First-principles data

r2SCAN run on low-density amorphous InGaZnO4 (5.53 g/cm³), O atom (bonded to 1 In and 2 Ga; 3.13 Å from the defect) at an O vacancy (charge +2; the missing O was bonded to 1 Ga and 2 Zn; nearest metals Zn at 2.3 Å, Ga at 2.3 Å, Ga at 3.0 Å, Zn at 3.2 Å and Ga at 3.8 Å) (remark: not checked against measurements; a learned potential made the glass; includes a lasting rearrangement of the glass; without the cell's charged background, about 0.2 eV higher per unit of positive charge; with the core hole its sign may differ) finished: initial-state oxygen 1s core-electron binding energy minus its mean value in the film without defects = -0.04 eV, initial-state ΔBE(O 1s) vs. the same atom without the defect = 0.10 eV
r2SCAN run on amorphous InGaZnO_x (In/Ga/Zn molar ratio 4/1/1), O atom (bonded to 4 In; 3.31 Å from the defect) at interstitial H (charge -1; as H on metal; nearest metals In at 1.9 Å, Zn at 2.0 Å, In at 2.0 Å, Ga at 3.2 Å and In at 3.5 Å) (remark: not checked against measurements; a learned potential made the glass; usually not the lowest form at this charge; without the cell's charged background, about 0.2 eV higher per unit of positive charge; with the core hole its sign may differ) finished: initial-state oxygen 1s core-electron binding energy minus its mean value in the film without defects = -0.21 eV, initial-state ΔBE(O 1s) vs. the same atom without the defect = 0.05 eV
r2SCAN run on amorphous In-Ga-Zn oxide (In:Ga:Zn = 3:1:2), O atom (bonded to 2 In and 2 Zn; 3.36 Å from the defect) at an O vacancy (charge 0; the missing O was bonded to 3 In; nearest metals In at 1.3 Å, In at 1.9 Å, In at 2.6 Å, In at 3.6 Å and Zn at 3.8 Å) (remark: not checked against measurements; a learned potential made the glass; with the core hole its sign may differ) finished: initial-state oxygen 1s core-electron binding energy minus its mean value in the film without defects = 0.11 eV, initial-state ΔBE(O 1s) vs. the same atom without the defect = 0.04 eV
r2SCAN run on amorphous In-Ga oxide (In:Ga = 3:1), O atom (bonded to 1 In and 2 Ga; 2.99 Å from the defect) at an O vacancy (charge 0; the missing O was bonded to 4 In; nearest metals In at 1.8 Å, In at 2.2 Å, In at 2.3 Å, In at 2.4 Å and Ga at 3.6 Å) (remark: not checked against measurements; a learned potential made the glass; with the core hole its sign may differ) finished: initial-state oxygen 1s core-electron binding energy minus its mean value in the film without defects = 0.23 eV, initial-state ΔBE(O 1s) vs. the same atom without the defect = 0.10 eV